DFT results

formula & symmetry & system & observed & theory & theoretical band gap [eV] \\
\hline
Cu$_2$SiS$_3$ & Imm2 & -2.25% biaxial strain in the (010) plane, other dimensions held & unstrained Cu2SiS3 (phase not stated): band gap = 2.56 eV & DD-PBE0 & 1.24 \\
La$_2$TeSeF$_2$ & Amm2 & - & - & HSE06 & 1.45 \\
Al$_3$Co$_2$ & P-3m1 & - & - & TM & 0.00 \\
thortveitite-type Sc2Ge2O7 & C2/m & -1.5% biaxial strain in the (100) plane & - & HSE06 & 6.42 \\
Mg$_4$ZrAg & P4/mmm & - & - & HSE06 & 0.00 \\
Lu$_3$TaO$_7$ & C222$_1$ & on the lattice of La3TaO7 & - & DD-PBE0 & 5.67 \\
KNa$_2$POS$_3$ & Cm & at 1 GPa & - & DD-PBE0 & 5.49 \\
CsBrF$_2$ & Pnnm & - & - & WC & 3.45 \\
BaAu$_3$Si & R3m & - & - & HSE06 & 0.00 \\
magnesium oxide & - & -0.8% uniaxial strain along [110] & unstrained MgO (rock-salt, Fm-3m): band gap = 7.8 eV (approximate) & HSE06 & 6.57 \\
LaOs$_2$Al$_2$B & P4/mmm & - & - & HSE06 & 0.00 \\
ZrGa & P4/mmm & on the lattice of ZrAl & - & r²SCAN & 0.00 \\
Hf3S4Te2 & C2/m & -2% biaxial strain in the (100) plane & - & HISS & 0.00 \\
Be2ZnHgS4 & P-42m & +1% biaxial strain in the (001) plane, other dimensions held & - & HSE06 & 2.94 \\
LuBiO$_2$I$_2$ & P4mm & - & - & LDA & 1.91 \\
CaVNiSb$_2$ & F222 & - & - & PBEsol & 0.00 \\
ordered Mo$_{0.625}$W$_{0.375}$ & P4/mmm & on the lattice of Ta5W3 & - & HSE12 & 0.00 \\
Ge2SeTe & R3m & - & - & PBEsol0 & 0.94 \\
SrYRu$_2$Si$_2$ & P4mm & on the lattice of LaYRu2Si2 & - & BEEF-vdW & 0.00 \\
BeCdGe2P4 & I-4 & on the lattice of BeCdSi2P4 & - & LMBJ & 1.66 \\
Ti$_2$As & P4/nmm & - & - & HSE06 & 0.00 \\
Na$_2$AuBi & Cmcm & - & - & HISS & 0.80 \\
Au$_2$Ge$_2$BiSb & Pm & -0.5% uniaxial strain along [001] & - & PBEsol & 0.00 \\
spinel CdIn2O4 & Fd-3m & - & - & evGW0@PBEsol & 2.12 \\